Calculated properties

Within r²SCAN, ZnCuGaAl (Cmme) is found to have a density of states within about 0.2 eV of the Fermi level of 0.300 states/eV per atom.
MgTi<sub>5</sub> (P-6m2, No. 187) (at a pressure of 15 GPa) was studied in r²SCAN, where its density of states within about 0.2 eV of the Fermi level equals 0.799 states/eV per atom.
Ta<sub>3</sub>NbVN<sub>5</sub> (P3m1, No. 156) was studied in r²SCAN+SOC, where its density of states within about 0.2 eV of the Fermi level equals 0.045 states/eV per atom.
Within rSCAN, TiV<sub>2</sub>Au (F-43m, No. 216) is found to have a density of states within about 0.2 eV of the Fermi level of 1.210 states/eV per atom and a mean Fermi velocity of 2.197 10⁵ m/s.
Within rVV10, Ni<sub>5</sub>PTe<sub>2</sub> (I4/mmm, No. 139) (with the lattice vectors of Ni<sub>5</sub>AsTe<sub>2</sub>) is found to have a density of states within about 0.2 eV of the Fermi level of 0.786 states/eV per atom.
Ag3CuAl2 (P3m1) was studied in r²SCAN, where its density of states within about 0.2 eV of the Fermi level equals 0.249 states/eV per atom, its Drude plasma energy (mean over directions) equals 6.457 eV, its Drude plasma energy (in the basal plane) equals 6.184 eV, its Drude plasma energy (along c) equals 6.971 eV, its resistivity times mean free path, ρλ (mean over directions) equals 12.98 10⁻¹⁶ Ω m² and its resistivity times mean free path, ρλ (in the basal plane) equals 13.43 10⁻¹⁶ Ω m².
Within r²SCAN, Cu3Au-type ZrIr<sub>3</sub> is found to have a density of states within about 0.2 eV of the Fermi level of 0.654 states/eV per atom and a mean Fermi velocity of 5.286 10⁵ m/s.
Within HSE12, Mg<sub>2</sub>ScCu<sub>3</sub> (P4/mmm, No. 123) (with the lattice vectors of Mg<sub>2</sub>ScPd<sub>3</sub>) is found to have a density of states within about 0.2 eV of the Fermi level of 0.318 states/eV per atom.
Within optB88-vdW, Sr2LuWO6 (C2/m) (+6.75% shear strain between [100] and [010]) is found to have a density of states within about 0.2 eV of the Fermi level of 0.371 states/eV per atom, an energy relative to the unstrained cell of 9.553 meV/atom and a shear stress of 3.835 GPa.
Within LDA, CaCoMnGe<sub>2</sub> (I-4m2, No. 119) is found to have a density of states within about 0.2 eV of the Fermi level of 0.686 states/eV per atom, a spin polarisation near the Fermi level of -40.50 % and a largest spin moment on one atom of 2.162 μB.
TaNb<sub>2</sub>Ti<sub>2</sub>N<sub>5</sub> (P3m1, No. 156) was studied in PBEsol, where its density of states within about 0.2 eV of the Fermi level equals 0.491 states/eV per atom, its shear modulus (Hill average) equals 201.2 GPa, its Young's modulus (Hill average) equals 497.3 GPa, its elastic constant C11 equals 584.1 GPa, its elastic constant C12 equals 187.6 GPa and its elastic constant C13 equals 123.8 GPa.
Gd<sub>4</sub>P<sub>3</sub>Sb (Cmmm, No. 65) was studied in PBEsol, where its density of states within about 0.2 eV of the Fermi level equals 0.129 states/eV per atom, its spin polarisation near the Fermi level equals 22.35 %, its shear modulus (Hill average) equals 49.93 GPa, its Young's modulus (Hill average) equals 123.6 GPa, its largest spin moment on one atom equals 6.960 μB and its Poisson's ratio (Hill average) equals 0.237.